DFT results

PBE run on SrSnP (space group P4/nmm) finished: theoretical density = 4.52 g/cc, energy relative to the most stable decomposition products = -38 meV atom⁻¹, cohesive energy = 3.52 eV per atom, total density of states (TDOS) at EF = 0.29 per eV per atom
r2SCAN+rVV10 run on orthorhombic Cs₂Ag₂CrSe₄ (cesium silver chromium selenide) (space group Ibam) finished: theoretical density = 5.49 g/cc, energy relative to the most stable decomposition products = 40 meV atom⁻¹, cohesive energy = 3.29 eV per atom
r2SCAN+U run on tetragonal KFe₃O₄ (potassium iron oxide) (space group I4̄2d) finished: theoretical density = 2.95 g/cc, energy relative to the most stable decomposition products = 137 meV atom⁻¹
r2SCAN run on tetragonal PaRuAs₂ (protactinium ruthenium arsenide) (space group P4/nmm) finished: theoretical density = 10.49 g/cc, energy relative to the most stable decomposition products = 30 meV atom⁻¹, cohesive energy = 5.44 eV per atom, total density of states (TDOS) at EF = 0.46 per eV per atom
r2SCAN run on tetragonal V₅Ge₂Si (space group I4/mcm) finished: theoretical density = 6.56 g/cc, energy relative to the most stable decomposition products = 99 meV atom⁻¹, cohesive energy = 4.88 eV per atom, total density of states (TDOS) at EF = 0.56 per eV per atom
r2SCAN run on NaTl2IrF6 (space group Fm-3m) finished: theoretical density = 7.93 g/cc, energy relative to the most stable decomposition products = -16 meV atom⁻¹, cohesive energy = 3.84 eV per atom
PBE run on BaZnAsH (space group P4/nmm) finished: theoretical density = 5.36 g/cc, energy relative to the most stable decomposition products = -24 meV atom⁻¹, cohesive energy = 2.71 eV per atom
HSE06+D3 run on cubic Tl₂ZnSe₄ (thallium zinc selenide) (space group Fd3̄m) finished: theoretical density = 7.43 g/cc
r2SCAN run on trigonal NaPt₂Se₃ (sodium platinum selenide) (space group P3̄m1) finished: theoretical density = 7.83 g/cc, energy relative to the most stable decomposition products = -27 meV atom⁻¹, cohesive energy = 4.01 eV per atom
r2SCAN+rVV10 run on triclinic Cs₂Pa(O₂)F₅ (space group P1) finished: theoretical density = 5.59 g/cc, energy relative to the most stable decomposition products = 68 meV atom⁻¹, cohesive energy = 5.10 eV per atom
r2SCAN+D4 run on orthorhombic Ag₅BiS₄ (silver bismuth sulfide) (space group Cmc2₁) finished: theoretical density = 6.99 g/cc, energy relative to the most stable decomposition products = 17 meV atom⁻¹
LDA run on Ag3PO4 (space group Cm) finished: theoretical density = 6.67 g/cc, total density of states (TDOS) at EF = 0.02 per eV per atom; vs experiment: Ag3PO4 (P-43n): density = 6.37 g/cm³
r2SCAN run on monoclinic Cs₂Rb₅CuF₉ (cesium rubidium copper fluoride) (space group C2/m) finished: theoretical density = 4.10 g/cc, cohesive energy = 3.67 eV per atom
r2SCAN run on tetragonal SrGe₂ (strontium germanide) (space group I4₁/amd) finished: theoretical density = 5.07 g/cc, energy relative to the most stable decomposition products = 39 meV atom⁻¹, cohesive energy = 3.72 eV per atom, total density of states (TDOS) at EF = 0.36 per eV per atom
r2SCAN run on orthorhombic RbKZnBr₄ (rubidium potassium zinc bromide) (space group Cmcm) finished: theoretical density = 3.21 g/cc, energy relative to the most stable decomposition products = 26 meV atom⁻¹, cohesive energy = 2.80 eV per atom
r2SCAN+U run on Cu3Co3O8 (space group P-4m2) finished: theoretical density = 6.08 g/cc, energy relative to the most stable decomposition products = 32 meV atom⁻¹, total density of states (TDOS) at EF = 0.12 per eV per atom
r2SCAN run on orthorhombic NaSi₂N₃ (space group Cmc2₁) finished: theoretical density = 3.18 g/cc, energy relative to the most stable decomposition products = -132 meV atom⁻¹, cohesive energy = 5.35 eV per atom
r2SCAN run on orthorhombic CsBaCo₄As₄ (cesium barium cobalt arsenide) (space group Cmmm) finished: theoretical density = 6.49 g/cc, energy relative to the most stable decomposition products = 28 meV atom⁻¹, cohesive energy = 3.78 eV per atom, total density of states (TDOS) at EF = 0.48 per eV per atom
r2SCAN+U run on tetragonal K₂AgMnCl₆ (potassium silver manganese chloride) (space group I4/m) finished: theoretical density = 3.00 g/cc, energy relative to the most stable decomposition products = 3 meV atom⁻¹, total density of states (TDOS) at EF = 0.12 per eV per atom
r2SCAN run on rhombohedral Tl₃CrMoCl₉ (thallium chromium molybdenum chloride) (space group R3m) finished: theoretical density = 4.83 g/cc, cohesive energy = 3.25 eV per atom
r2SCAN+rVV10 run on trigonal FeI₂ (iron iodide) (space group P3̄m1) finished: theoretical density = 5.44 g/cc, energy relative to the most stable decomposition products = 38 meV atom⁻¹, cohesive energy = 2.92 eV per atom; vs experiment: density = 5.39 g/cm³ (C6), cohesive energy = 2.47 eV per atom (heats of formation)
r2SCAN run on cubic Ca₆Ni₁₆P₇ (calcium nickel phosphide) (space group Fm3̄m) finished: theoretical density = 6.07 g/cc, energy relative to the most stable decomposition products = 197 meV atom⁻¹, cohesive energy = 4.33 eV per atom, total density of states (TDOS) at EF = 0.60 per eV per atom
r2SCAN run on tetragonal MgCuAu₈ intermetallic (space group P4/m) finished: theoretical density = 16.32 g/cc, energy relative to the most stable decomposition products = 8 meV atom⁻¹, cohesive energy = 3.47 eV per atom, total density of states (TDOS) at EF = 0.27 per eV per atom
r2SCAN run on cubic Ba₂CrUO₆ (barium chromium uranium oxide) (space group Fm3̄m) finished: theoretical density = 7.63 g/cc, cohesive energy = 6.24 eV per atom
r2SCAN run on Rh2Tl3 (space group I4/mcm) finished: theoretical density = 13.32 g/cc, energy relative to the most stable decomposition products = 68 meV atom⁻¹, cohesive energy = 3.38 eV per atom, total density of states (TDOS) at EF = 0.55 per eV per atom
r2SCAN+U run on tetragonal Li₃CrO₄ (lithium chromium oxide) (space group I4̄2m) finished: theoretical density = 2.74 g/cc, energy relative to the most stable decomposition products = 15 meV atom⁻¹
r2SCAN run on tetragonal LiNi₂Ga₄ intermetallic (space group P4/mmm) finished: theoretical density = 7.09 g/cc, energy relative to the most stable decomposition products = 34 meV atom⁻¹, cohesive energy = 3.55 eV per atom, total density of states (TDOS) at EF = 0.32 per eV per atom
r2SCAN run on hexagonal Be₂ReN₃ (beryllium rhenium nitride) (space group P6₃/mmc) finished: theoretical density = 8.26 g/cc, energy relative to the most stable decomposition products = -178 meV atom⁻¹, cohesive energy = 5.80 eV per atom
PBE run on rhombohedral Sm₃B₄N (space group R3̄m) finished: theoretical density = 7.66 g/cc, energy relative to the most stable decomposition products = 127 meV atom⁻¹, total density of states (TDOS) at EF = 0.33 per eV per atom
r2SCAN run on monoclinic NaRu(PO₄)₂ (space group C2/m) finished: theoretical density = 3.47 g/cc, energy relative to the most stable decomposition products = 25 meV atom⁻¹, cohesive energy = 5.02 eV per atom
r2SCAN run on tetragonal LiMn₃S₄ (lithium manganese sulfide) (space group I4̄2m) finished: theoretical density = 3.02 g/cc, energy relative to the most stable decomposition products = 60 meV atom⁻¹, cohesive energy = 3.97 eV per atom, total density of states (TDOS) at EF = 0.27 per eV per atom
PBE run on YZrBSe (space group P63mc) finished: theoretical density = 5.73 g/cc, cohesive energy = 5.82 eV per atom, total density of states (TDOS) at EF = 0.24 per eV per atom